First-principles data

C8H13Br2NO4 in P21 by r2SCAN+rVV10 → hole mass (at 26° from [101]) 8.7 m_e, hole mass (along b) 12 m_e, hole mass (along [10−1]) 27 m_e
CsBaNbSe4 in P21/m by r2SCAN+rVV10 → hole mass (along b) 0.52 m_e, hole mass (along a) 2.4 m_e, hole mass (normal to the ab plane) 46 m_e
SrZrO3 in P4mm by r2SCAN → hole mass (in the ab plane) 2.5 m_e, hole mass (along c) 1.2 m_e
Ni4O12Sb2Zn3 in C2/c by r2SCAN+U → hole mass (along b) 1.7 m_e, hole mass (along a) 1.9 m_e
strontium zinc oxysulfide in P63mc by r2SCAN → hole mass (in the ab plane) 1.5 m_e, hole mass (along c) 1.4 m_e
CdFO3Ta in P21/m by r2SCAN → hole mass (at 2° from the normal to the ab plane) 6.2 m_e, hole mass (along b) 6.6 m_e, hole mass (at 2° from a) 8.8 m_e
Cl2CsTl in R-3m by r2SCAN+rVV10 → hole mass (in the ab plane) 2.3 m_e, hole mass (along c) 3.0 m_e
K3OBr in P4/mbm by r2SCAN+rVV10 → hole mass (in the ab plane) 1.9 m_e, hole mass (along c) 2.1 m_e
Cs3GaLi2Mo4O16 in I-42d by r2SCAN → hole mass (in the ab plane) 41 m_e
FrRbS3V in C2/m by r2SCAN+rVV10 → hole mass (along b) 1.8 m_e, hole mass (along c) 35 m_e
MgTi11O20 in Pm by r2SCAN+U → hole mass (along b) 4.1 m_e
ordered BaI1.5Br0.5 in C2/m by r2SCAN+rVV10 → hole mass (along a) 2.7 m_e, hole mass (along b) 2.9 m_e, hole mass (normal to the ab plane) 32 m_e
Ag2I4Te in I4/m by r2SCAN+rVV10 → hole mass (in the ab plane) 1.6 m_e, hole mass (along c) 6.0 m_e
ClNbO8Pb2Se2 in P21 by r2SCAN → hole mass (along b) 2.4 m_e, hole mass (at 13° from [10−1]) 7.4 m_e, hole mass (along [101]) 13 m_e
CoCu2LaO7Ra2 in Pmmm by r2SCAN+U → hole mass (along b) 0.48 m_e, hole mass (along a) 0.53 m_e
BaSnTe2 in P21/c by r2SCAN+rVV10 → hole mass (at 3° from c) 0.42 m_e, hole mass (across that direction) 2.4 m_e